Computed values

1. SrPt2Zn2 [P4/nmm]: r²SCAN calculated band gap 0.00 eV